First-principles data

According to PBEsol ΔSCF on r2SCAN+rVV10 geometries, a Cl atom (in Cl4Si2; bonded to Si; one of 4 alike) of reacted Si2Cl6 (split into Cl4Si2 (on O) and 2 × Cl (on Hf)) on hydroxylated monoclinic HfO2(-111), with 2.3 terminal OH, 2.3 bridging OH and 2.3 H2O per nm² (coverage 0.76 per nm²) (remark: its lab check passed, but had no case like this; other products may be lower) has a Cl 2p3/2 core-level binding energy (CLBE, from the surface's pre-adsorption vacuum level, aligned to one measured peak) of 204.47 eV.